Formula & Space group & Case & Theory & Calculated band gap [eV] \\
\hline
Sn$_2$SiGeO$_8$ & P1 & under biaxial strain of -1.6% in the (010) plane & PBE0 & 5.04 \\
GaInCu$_2$S$_4$ & I$\bar{4}$ & under biaxial strain of -0.5% in the (001) plane & DFT-r2SCAN & 0.65 \\
HgZnS$_2$ & P3m1 & - & DFT-PBEsol & 0.39 \\
Al$_2$B$_3$As$_5$ & R3m & - & HSEsol & 1.00 \\